First-principles data

Within M06-SX, PdMgBa$_2$ in R3m is found to have a calculated band gap of 0.00 eV.